First-principles data

Al substituting for Cd (next to 3 S and 1 Se) in Mg3Cd3S2Se4 (P3m1) (1 in 12) was studied in r2SCAN (remark: doubtful), where its energy of substitution equals 0.5 eV.